Calculations on the gas-phase dissociative electron attachment e⁻ + GeCl2(NMe2) → GeCl(NMe2) + Cl⁻ with r2SCAN-D4//ωB97X-D3(BJ) (remark: not checked against measurements) yield a thermochemical reaction threshold ΔE(0 K) of -1.37 eV.